First-principles data

With r²SCAN, we obtain for Pd2Pt5Al in Pbam an ε_2^inter(3 eV) of 12 and an ε_2^inter(5 eV) of 5.0.
With r2SCAN shifted to the HSE06 gap, we obtain for hexagonal Pr3NbO4Cl6 in P6_3/m a refractive index at 589 nm (E ⊥ c) of 2.00 and a refractive index along the c axis at 589 nm of 2.06.
Calculations on Mg4Ni in Ibam with r²SCAN yield an average Bader volume of Mg of 14.2 Å^3 and an average Bader volume of Ni of 40.8 Å^3.
With r2SCAN+U, we obtain for trigonal NiAmAtO6 in P312 an atomic volume of 13.0 Å3/atom.
With r²SCAN, we obtain for tetragonal ZrFeIr4Zn2 in P4/mmm a net magnetic moment μ of 0.53 μB per atom.
With r²SCAN, we obtain for tetragonal Ca2Pd4InSn3 in P-4m2 a ħω_p of 5.09 eV, an RMS Fermi velocity of 6.67 ×10⁵ m/s, a ρ·λ of 13.1 ×10⁻¹⁶ Ω m², a lowest Drude plasma frequency of 4.08 eV, an ω_p,max of 5.53 eV and a ρλ product along the best axis of 10.9 ×10⁻¹⁶ Ω m².
With r²SCAN, we obtain for tetragonal Li2HfPd2 in I4/mmm a Hf 5d PDOS per atom integrated over occupied states of 2.9, a centroid of the occupied Hf 5d PDOS (E_F = 0) of -2.94 eV, a Pd 4d PDOS per atom integrated over occupied states of 9.3 and a centroid of the occupied Pd 4d PDOS (E_F = 0) of -3.55 eV.
With r²SCAN, we obtain for trigonal strontium digermanide a minimum Ge–Ge interatomic distance of 2.58 angstrom and a distance between the nearest strontium and germanium atoms of 3.17 angstrom.
With r²SCAN, we obtain for monoclinic BaCuZn4 in C2/m an ε_2^inter(3 eV) of 9.4 and an ε_2^inter(5 eV) of 4.3.
Calculations on orthorhombic Ba2SnS3F2 in Pnma with r²SCAN yield a stiffness matrix element C11 of 79.8 GPa, a stiffness matrix element C12 of 33.9 GPa, a stiffness matrix element C13 of 21.7 GPa, a stiffness matrix element C22 of 78.6 GPa, a stiffness matrix element C23 of 33.3 GPa and a stiffness matrix element C33 of 60.9 GPa.
With r2SCAN + SOC, we obtain for monoclinic C21H14N2O in P2_1 a valence-band spin splitting of 0.00 meV and a spin splitting of the conduction band of 0.00 meV.
Calculations on monoclinic ordered Sr3BiSb0.5P0.5 in P2_1/c with r2SCAN+rVV10 yield a Sb 5p PDOS per atom integrated over occupied states of 5.0, a VBM-referenced center of mass of the occupied Sb 5p partial DOS of -0.92 eV, a P 3p PDOS per atom integrated over occupied states of 5.0 and a VBM-referenced center of mass of the occupied P 3p partial DOS of -1.26 eV.